cubic strontium hafnium oxide by PBEsol -> mass density 7.564 g/cm^3, mean nearest-neighbour (NN) spacing 2.220 angstrom, a-axis length 4.101 angstrom, ⟨dNN⟩ (Hf site, 6-fold coordination) 2.050 angstrom [experiment: a = 4.08 Å (E2_1 (perovskite type), listed as cubic, diffraction); SrHfO3 (perovskite): density = 7.74 g/cm³ (from unit-cell volume)]
Ti2Si3C5 (P3m1, no. 156), uniaxial strain ε = +0.8% along [1-100] by PBE -> strain energy per atom 0.702 meV/atom, tension-positive uniaxial stress 2.501 GPa